DFT results

tetragonal ordered Mg₀.₅Hg₀.₂₅Cd₀.₂₅S in #121
functional: DFT (r2SCAN)
magnetic moment per atom: 0.00 μ_B/atom

monoclinic anhydrous magnesium perchlorate in #14
functional: DFT (r2SCAN)
magnetic moment per atom: 0.00 μ_B/atom

monoclinic Sr₂VCl₆ in #14
functional: r2SCAN+U
remark: the magnetic order is undecided
magnetic moment per atom: 0.33 μ_B/atom

CsCl-type ScPd
functional: DFT (r2SCAN)
magnetic moment per atom: 0.00 μ_B/atom

hexagonal Fe₆Ga₂B in #189
functional: DFT (r2SCAN)
magnetic moment per atom: 1.67 μ_B/atom

triclinic Cr₃(P₂O₇)₂ in #2
functional: r2SCAN+U
remark: the magnetic order is undecided
magnetic moment per atom: 0.10 μ_B/atom

rhombohedral Sr₂Rh₃Ga in #166
functional: DFT (r2SCAN)
magnetic moment per atom: 0.00 μ_B/atom

tetragonal FeCrTeO₆ in #102
functional: DFT (r2SCAN)
magnetic moment per atom: 0.22 μ_B/atom

cubic NaMoO₃ in #221
functional: DFT (r2SCAN)
remark: the magnetic order is undecided
magnetic moment per atom: 0.03 μ_B/atom

orthorhombic dichromium boride
functional: DFT-PBEsol
magnetic moment per atom: 0.00 μ_B/atom

rhombohedral InGeSe in #166
functional: hybrid DFT (HSE06)
magnetic moment per atom: 0.00 μ_B/atom

hexagonal SrYSi₄N₇ in #186
functional: DFT (r2SCAN)
magnetic moment per atom: 0.00 μ_B/atom